Computed values

compound & space group & case & experiment & theory & enthalpy of formation [eV per atom] \\
\hline
chalcopyrite CdSnP2 & - & - & formation enthalpy = -89.8 kJ/mol & DFT (LDA) & -0.08 \\
LaZnAl & Imma, no. 74 & - & - & r2SCAN+rVV10 & -0.46 \\
TiRuTe & F-43m, no. 216 & - & - & DFT (r2SCAN) & -0.69 \\
NaTl2GaSb2 & Ibam & - & - & r2SCAN+rVV10 & -0.17 \\
TaW2Al8 & C2/m, no. 12 & - & - & DFT (r2SCAN) & -0.23 \\
Cs2HfF6 & Fm-3m, no. 225 & - & - & DFT (r2SCAN) & -3.69 \\
ThTcPO & P4/nmm, no. 129 & - & - & DFT (r2SCAN) & -2.20 \\
CsAl2Ge3SiTe2 & Amm2, no. 38 & - & - & DFT (r2SCAN) & -0.34 \\
Na2TiO3 & P-1, no. 2 & - & Na2TiO3 (A): formation enthalpy = -1576.1 kJ/mol (298 K) & DFT (r2SCAN) & -2.66 \\
Bi2Ni9S8 & P4/mmm, no. 123 & - & - & r2SCAN+rVV10 & -0.42 \\
LiCuCl2 & R-3m, no. 166 & - & - & DFT (r2SCAN) & -1.27 \\
Th2N2ClF & P4/nmm, no. 129 & - & - & r2SCAN+rVV10 & -2.84 \\
Na3Pb2Cl7 & C2/m & - & - & r2SCAN+rVV10 & -1.79 \\
TaPt & P4/mmm, no. 123 & - & - & r2SCAN+rVV10 & -0.50 \\
PbBr2 & P321, no. 150 & - & PbBr2 (Pnma): formation enthalpy = -277.4 kJ/mol (298 K) & DFT (r2SCAN) & -1.03 \\
Ca4OI6 & P6_3mc, no. 186 & - & - & DFT (r2SCAN) & -2.03 \\
orthorhombic CaNbO3 & - & - & - & DFT (r2SCAN) & -3.06 \\
Ga & R-3m & - & - & DFT (r2SCAN) & 0.10 \\
Co2NiBe2B & Cmcm, no. 63 & - & - & DFT (r2SCAN) & -0.29 \\
LiY2Ga & Fm-3m & - & - & DFT (PBEsol) & -0.36 \\
CsGeF3 & R3m & - & - & DFT (r2SCAN) & -2.62 \\
Nb2O5 & P2_1, no. 4 & treated as non-magnetic & Nb2O5 (phase not stated): formation enthalpy = -1940 kJ/mol (298 K) & DFT (r2SCAN) & -2.85 \\
Cd2Sb3I & C2/c, no. 15 & - & - & r2SCAN+rVV10 & -0.22 \\
Sr4Sb4I3 & I4/mmm & - & - & optB86b-vdW & -1.13 \\